DFT results

[r2SCAN] Ba3Rh(CN)3 in P63/m: εs = 13.7